DFT results

Within MACE-MPA-0 (machine-learned potential), In6N2P3As (P3m1) is found to have an elastic constant C44 of 21.30 GPa, a Hill-averaged Poisson ratio of 0.333, an empirical Vickers hardness estimate of 3.896 GPa, a speed of sound (longitudinal, polycrystalline) of 4.415 km s⁻¹, a transverse acoustic velocity vT in polycrystalline form of 2.209 km s⁻¹ and a Debye temperature from elastic constants of 258.8 K. Pb3FeMn2 (Cmmm) (fixed Mn2FeSn3 cell) was studied in LDA, where its density of states within about 0.2 eV of the Fermi energy equals 0.552 states/eV per atom, its spin polarisation near the Fermi level equals -32.64 %, its largest on-site spin moment equals 2.121 Bohr magnetons, its magnetocrystalline anisotropy energy (positive for an easy axis) equals 0.505 meV/atom, its MAE density (easy axis if positive) equals 4.763 MJ/m³ and its μ_orb of the most magnetic element equals 0.073 Bohr magnetons.